According to rVV10, BiSbSe2Te (P21/m) (remark: doubtful: the gap is so narrow that the bands may be inverted) has a hole mass (harmonic mean over directions) of 0.154 m_e. According to LAK, CoNiCuSn2 (P3m1) has a density of states within about 0.2 eV of the Fermi level of 0.593 states/eV per atom.